Calculated properties

crystal  theory  Mo-F distance (broken bond, in the product) [Å]  Mo-F Mayer bond order (broken bond, in the product)  Mo-Si distance (new bond in the product) [Å]  Mo-Si Mayer bond order (new bond in the product)  Si-F distance (new bond in the product) [Å]  Si-F Mayer bond order (new bond in the product)
bimolecular gas-phase insertion step SiF2 + MoF5 → Mo(SiF3)F4  ωB97X-D3(BJ)  3.46  0.00  2.51  0.95  1.57  1.21